DFT results

Within r2SCAN+rVV10, the etch step (*Ge)2(*GeH)Ge(OH) + H2O(g) + H2O(g) → (*Ge)2Ge(OH)2 + *GeH2 + H2O(g) (H2O breaking the Ge-Ge dimer bond, with a second H2O as the proton's relay) on germanium (100)-(2×1) surface whose dimers each carry one OH and one H, with OH always on the same side of the row (the Ge atom with initial neighbours O 1.80 Å, Ge 2.44 Å, Ge 2.45 Å, Ge 2.51 Å, cleaving its 2.51 Å bond, 1.28 nm² slab cell) is found to have a zero-point vibrational energy (ZPVE) correction to the coadsorption energy of the two unreacted molecules of 0.19 eV and a zero-point contribution to ΔE_rxn from separated reactants to separated products of 0.00 eV.

The etch step (*N)2Si(OH)2 + H2O(g) + H2O(g) → (*N)Si(OH)3 + *NH + H2O(g) (H2O breaking the Si-N back bond, with a second H2O as the proton's relay; once the site has reacted with 1 H2O; the site also has a dative bond to *NH2) on β-Si3N4(0001) with 6.0 NH2 and 6.0 NH per nm² (1.50 nm² cell) was studied in r2SCAN+rVV10, where its zero-point vibrational energy (ZPVE) correction to the coadsorption energy of the two unreacted molecules equals 0.20 eV.

Within r2SCAN+rVV10, the etch step (*O)2SiF2 + HF(g) + HF(g) → (*O)SiF3 + *OH + HF(g) (HF breaking the Si-O back bond, with a second HF as the proton's relay; once the site has reacted with 1 HF) on amorphous SiO2 with 1.4 free OH per nm² (at the Si that starts bonded to F at 1.58, F at 1.58, O at 1.59 and O at 1.61 Å, whose 1.59 Å bond breaks, 1.45 nm² cell) (remark: one patch of a glass that a learned potential made; one site of one small amorphous model; the surface is metastable, as it has a lower form) is found to have a zero-point vibrational energy (ZPVE) correction to the coadsorption energy of the two unreacted molecules of 0.16 eV.

Within r2SCAN+rVV10, the etch step *Al + *OH + HF(g) + NH3(g) → *Al-F + H2O(g) + NH3(g) (HF turning OH into H2O, with NH3 as the proton's relay) on alpha-Al2O3(1-102) bearing 4.1 terminal OH/nm² and 4.1 bridging OH/nm² (lateral cell size: 1.22 nm²) is found to have a zero-point vibrational energy (ZPVE) correction to the coadsorption energy of the two unreacted molecules of 0.23 eV and a zero-point contribution to ΔE_rxn from separated reactants to separated products of 0.02 eV.